According to r2SCAN+rVV10, ZnIn2SnP4 (I-4) has a volumetric mass density of 4.67 g/cc, an E$_{compound}$ − E$_{competing}$ phases of 3 meV/atom and an energy of cohesion of 3.38 eV atom⁻¹.